We ran hybrid DFT (HSE06) on the (100) surface of BaMg2F6 (P4/mmm) (ending in half a plane of BaF2 over Mg2F4, from the bulk band edges) and found that its EA is -0.45 eV.
We ran DFT (r2SCAN) on the (100) face of Sb2O5 (C2/c) (O-terminated, with Sb beneath, from the bulk band edges) and found that its EA is 6.70 eV.
We ran DFT (r2SCAN) on the (100) surface of Y2Ru2O7 (Fd-3m) (ending in half a plane of Y2Ru2 over O, from the bulk band edges) and found that its EA is 3.23 eV.
We ran hybrid DFT (HSE06) on the (001) face of ordered Mg0.5Zn0.5SiP2 (I-4) (terminated by a half layer of P, with ZnSi beneath, from the bulk band edges) and found that its EA is 4.33 eV.
When the (101) face of cesium mercury oxide Cs2HgO2 (I4/mmm) (Cs-terminated, with O beneath, from the bulk band edges) is calculated with r²SCAN+rVV10, the EA is 0.73 eV.
We ran DFT (r2SCAN) on the (11-20) face of rhombohedral LaAlO3 (terminated by 2 O, with O beneath, from the bulk band edges) and found that its EA is 2.38 eV.
We ran hybrid DFT (HSE06) on the (0001) face of barium manganese tin oxide Ba3MnSn2O9 (P-3m1) (BaO3-terminated, with Mn beneath, from the bulk band edges) and found that its EA is 3.61 eV.
When the (102) face of chalcostibite CuSbS2 (Pnma) (S-terminated, with 2 Cu beneath, from the bulk band edges) is calculated with r²SCAN+rVV10, the EA is 4.03 eV. In experiments on CuSbS2 (Pnma), the electron affinity is 3.43 eV (XPS).
When the (101) face of niobium iridium indium antimonide Nb2Ir2InSb (I-42d) (NbSb-terminated, with Ir beneath, from the bulk band edges) is calculated with DFT (r2SCAN), the EA is 3.81 eV.
When the (111) face of C20H28CoNa2O26 (P-1) (HO3-terminated, with CH5O beneath, from the bulk band edges) is calculated with hybrid DFT (HSE06), the EA is 3.79 eV.
When the (11-23) face of BiCr3(BO3)4 (R32) (terminated by 2 O, with a half layer of O, B (out of BO) and 2 Cr beneath, from the bulk band edges) is calculated with hybrid DFT (HSE06), the EA is 2.57 eV.
We ran DFT (r2SCAN) on the (110) face of tetragonal inverse spinel Mg2SnO4 (terminated by a half layer of Mg, with MgO2 beneath, from the bulk band edges) and found that its EA is 2.85 eV.
We ran DFT (r2SCAN) on the (110) face of barium platinum oxide Ba2Pt3O8 (C2/m) (O-terminated, with O and Ba beneath, from the bulk band edges) and found that its EA is 2.82 eV.
When the (100) surface of Ca5(AsO4)3F (P-1) (ending in half a plane of Ca over O, from the bulk band edges) is calculated with hybrid DFT (HSE06), the EA is 1.40 eV.
We ran DFT (r2SCAN) on the (210) face of ordered Mg0.75Cd0.25S (P-43m) (terminated by a half layer of Mg, with 2 S beneath, from the bulk band edges) and found that its EA is 3.30 eV.
When the (001) face of cadmium beryllium sulfide CdBeS2 (I-42d) (terminated by Cd (out of CdBe), with 2 S beneath, from the bulk band edges) is calculated with hybrid DFT (HSE06), the EA is 2.44 eV.